1. Ga3Ca5 [Fmmm, No. 69], Na_Ca (4-fold site), 1 in 20: GGA-PBEsol substitutional energy 0.68 eV
2. Ga3Rh2Sr2 [C2/m, No. 12], Ru_Rh, 1 in 8: SevenNet-0 (machine-learned potential) (remark: doubtful: it relaxed to a cell whose proportions differ from the given one's by over 8%) substitutional energy 0.98 eV
3. Zn2SiF8 [C2/m], S substituting for F (2-fold site), 1 in 24: SevenNet-l3i5 (machine-learned potential) substitutional energy 5.19 eV
4. TlKTe2 [I4/mcm, No. 140], I_Te, 1 in 16: HSE (remark: doubtful) substitutional energy -0.38 eV
5. orthorhombic BeSiN2 [Pna2_1, No. 33], Na_Si, 1 in 8: GGA-PBEsol substitutional energy 9.44 eV
6. RuNiSi [P3m1], Mn substituting for Ni (next to 3 Ni, 6 Ru and 5 Si), 1 in 12: PET-OMat-S (machine-learned potential) substitutional energy 0.28 eV
7. WAs2 [C2/m], Y substituting for W, 1 in 12: PET-OMat-S (machine-learned potential) substitutional energy -1.29 eV
8. WZn6 [Fm-3m], Ag substituting for Zn, 1 in 24: PET-MAD-S 1.6 (machine-learned potential) substitutional energy 0.89 eV
9. Cu2C3S3 [P-1, No. 2], Cd_Cu (site 3 of 3), 1 in 8: SevenNet-0 (machine-learned potential) substitutional energy -0.15 eV
10. ordered In0.5Ga0.5N [Pm, No. 6], Zn_In (site 2 of 3), 1 in 6: PET-MAD-S 1.6 (machine-learned potential) substitutional energy 0.90 eV
11. AgScP2O7 [C2, No. 5], Si_P, 1 in 6: r²SCAN substitutional energy -0.07 eV
12. ordered HfS0.25Se0.75Te [Pm, No. 6], Ta_Hf (site 3 of 4), 1 in 8: r²SCAN (remark: doubtful: it includes the strain energy of another functional's geometry) substitutional energy 2.28 eV
13. Al2NP [Pmc2_1, No. 26], C_N, 1 in 16: HSE substitutional energy 3.24 eV
14. TiW2NbSe8 [P-6m2], Ta substituting for W, 1 in 8: r2SCAN+rVV10 substitutional energy -0.96 eV
15. A15 SnTa3, Au_Sn, 1 in 8: HSE substitutional energy 0.66 eV
16. Ti3Zr2HfN6 [P2/m, No. 10], B_N (next to 4 Ti and 2 Zr), 1 in 12: r²SCAN substitutional energy 2.13 eV
17. ordered Ga0.75Al0.25Te0.25Se0.75 [P3m1, No. 156], Sb_Te (next to 3 Al), 1 in 6: rVV10 substitutional energy 1.38 eV
18. ordered Hf0.8Zr0.2S2 [P-3m1, No. 164], Ta_Hf (site 2 of 2), 1 in 12: HSE06+D3(BJ) (remark: doubtful: it includes the strain energy of another functional's geometry) substitutional energy 2.55 eV
19. Y4AsSe3 [Pm-3m, No. 221], Lu_Y (next to 2 As and 4 Se), 1 in 16: MACE-MPA-0 (machine-learned potential) substitutional energy 0.31 eV
20. HfSi2 [C2/c, No. 15], Ni_Si (next to 6 Hf and 2 Si), 1 in 20: PET-OMat-S (machine-learned potential) substitutional energy -0.18 eV
21. TaZrHfS6, Br_S (next to 1 Hf and 2 Zr) in a sheet, 1 in 18: HSE (remark: doubtful: it includes the strain energy of another functional's geometry) substitutional energy -0.02 eV
22. Y2Sc3InN6 [P2/m], O substituting for N (next to 4 Sc and 2 Y), 1 in 12: GGA-PBEsol substitutional energy -2.86 eV
23. Al4CO4 [Cmc2_1, No. 36], Cl_C, 1 in 4: WC (remark: doubtful: it includes the strain energy of another functional's geometry) substitutional energy 2.18 eV
24. Sc3Ir2Ga3 [P31m], Hf substituting for Sc, 1 in 9: vdW-DF-C09 (remark: doubtful: it includes the strain energy of another functional's geometry) substitutional energy 0.09 eV